- Hf3ZrO8 (P1): rev-vdW-DF2 (remark: doubtful: it includes the strain energy of another functional's geometry) ZrO$_{2}$–HfO$_{2}$ mixing energy (Pca21 endmembers as reference) 0.301 meV/atom
- monoclinic ordered Hf$_{0.5}$Zr$_{0.5}$O$_{2}$ (#7): PBEsol ZrO$_{2}$–HfO$_{2}$ mixing energy (Pca21 endmembers as reference) 0.135 meV/atom